formula  symmetry  case  expt.  theory  remark  result
MnGeO3  R32  -  -  PBEsol  not the ground state; without LO-TO splitting  highest optical phonon frequency at Γ 646 cm-1
BaPbGa$_4$O$_8$  No. 6  -  -  HSE06  -  computed energy band gap 4.75 eV
4H-SiC  -  +1.2% shear strain between [1-100] and [0001]  unstrained SiC (4H, P63mc): electron mass 0.4 m_e (per valley with 3 valleys, used for Richardson constant on (0001))  r2SCAN  doubtful  conduction-band effective mass 0.35 mₑ
Li3TaO4  Pmn21  at 2.5 GPa  -  HSE06  -  a-axis length 6.879 Å; cell length b 5.896 Å; c 4.039 Å; volumetric mass density 5.387 g/cm³; mean nearest-neighbour distance 1.921 Å; shortest Ta–X distance (X in the first shell) 1.864 Å
PtPd2Au  P4/mmm  +3% biaxial strain in the (001) plane, other dimensions held  -  HSE12s+SOC  -  computed energy band gap 0.00 eV
Sc$_3$Ti$_3$Rh$_4$In$_6$  No. 38  -  -  vdW-DF-C09  -  computed energy band gap 0.00 eV
FeCoNi$_3$  No. 160  -  -  BEEF-vdW  -  DOS near E$_F$ (about ±0.2 eV) 1.033 states/eV per atom; spin polarization near the Fermi level -70.00 %; largest local spin magnetic moment μ$_{spin}$ 2.532 μB
Ta3NbFe4Co4Ga4  P-43m  +3% biaxial strain in the (111) plane, other dimensions held  -  PBEsol  doubtful  energy difference ΔE with respect to the unstrained lattice 34.70 meV atom⁻¹
YIn$_5$AlN$_7$  No. 160  -1% biaxial strain in the (0001) plane  -  PBEsol  -  energy difference ΔE with respect to the unstrained lattice 3.301 meV atom⁻¹; mean in-plane stress (negative in compression) -4.183 GPa
Mn$_2$Co$_2$Ni$_5$  No. 12  -  -  PBEsol  -  ΔH$_f$ 0.02 eV/atom
GdAgOS  No. 129  on the lattice of GdAgOSe  -  DD-r2SCANH  -  magnetic moment 1.75 μ_B/atom
WNb$_2$S$_2$Te$_4$  No. 156  -  -  rev-vdW-DF2  -  atomic volume 23.9 A^3/atom